{"formula": "Ga₂SnTi₅", "sg": "Fmmm", "case": "germanium atom occupying a tin lattice site (Ge_Sn), 1 out of 4", "xc": "PET-OMat-S (machine-learned potential)", "energy of substitution [eV]": -0.69}
{"formula": "Ir2AgZn9", "sg": "P4/mmm", "case": "Ni substituting for Zn (site 1 of 4), 1 in 36", "xc": "PET-OMat-S (machine-learned potential)", "energy of substitution [eV]": -0.25}
{"formula": "La2ZnN2", "sg": "I4/mmm", "case": "O substituting for N, 1 in 10", "xc": "r2SCAN", "energy of substitution [eV]": -3.24}
{"formula": "ordered Ga₀.₅Al₀.₅As₀.₅Sb₀.₅", "sg": "R3m", "case": "lead atom occupying a gallium lattice site (Pb_Ga) (next to 4 As), 1 out of 8", "xc": "r2SCAN", "energy of substitution [eV]": 1.35}
{"formula": "Ga3Al3AsSb5", "sg": "Pm", "case": "Zn substituting for Ga (site 1 of 3), 1 in 6", "xc": "HSE06", "remark": "doubtful: it includes the strain energy of another functional's geometry", "energy of substitution [eV]": 0.70}
{"formula": "Ni₃Si₈Ti", "sg": "C2/m", "case": "antimony atom occupying a silicon lattice site (Sb_Si) (site 2 of 4), 1 out of 24", "xc": "PET-MAD-S 1.6 (machine-learned potential)", "energy of substitution [eV]": 2.00}
{"formula": "Pt₉Sn₂Zn", "sg": "P4/mmm", "case": "bismuth atom occupying a tin lattice site (Bi_Sn), 1 out of 8", "xc": "optB88-vdW", "remark": "doubtful: it includes the strain energy of another functional's geometry", "energy of substitution [eV]": 1.29}
{"formula": "Rh₂RuZr₃", "sg": "P4/mmm", "case": "manganese atom occupying a ruthenium lattice site (Mn_Ru), 1 out of 4", "xc": "HSE06", "energy of substitution [eV]": 2.42}
{"formula": "ordered PtSSe₀.₆Te₀.₄", "sg": "P3m1", "case": "iodine atom occupying a selenium lattice site (I_Se) (site 1 of 3), 1 out of 9", "xc": "r2SCAN+D3(BJ)", "energy of substitution [eV]": 0.64}
{"formula": "AsPd₂SnSr", "sg": "Cmme", "case": "lead atom occupying an arsenic lattice site (Pb_As), 1 out of 6", "xc": "HSE06", "energy of substitution [eV]": 0.68}
{"formula": "RhF3", "sg": "Fd-3m", "case": "Br substituting for F, 1 in 24", "xc": "PBEsol", "remark": "doubtful: two programs disagree under PBEsol", "energy of substitution [eV]": 1.54}
{"formula": "YB6", "sg": "Pm-3m", "case": "W substituting for Y, 1 in 4", "xc": "r2SCAN+rVV10", "energy of substitution [eV]": 6.26}
{"formula": "Bi₄GeSTe₆", "sg": "P3̄m1", "case": "chlorine atom occupying a tellurium lattice site (Cl_Te) (site 3 of 3), 1 out of 18", "xc": "LDA", "energy of substitution [eV]": -0.49}
{"formula": "W3MoS5Te3", "sg": "Pm", "case": "As substituting for S (site 4 of 5), 1 in 10", "xc": "PBEsol", "remark": "doubtful: it includes the strain energy of another functional's geometry", "energy of substitution [eV]": 1.90}
{"formula": "BiLaNi", "sg": "P6₃/mmc", "case": "cadmium atom occupying a bismuth lattice site (Cd_Bi), 1 out of 12", "xc": "r2SCAN", "energy of substitution [eV]": 1.87}
{"formula": "Ag₅Zr", "sg": "C2/m", "case": "copper atom occupying a silver lattice site (Cu_Ag) (next to 12 Ag), 1 out of 30", "xc": "r2SCAN", "energy of substitution [eV]": 0.43}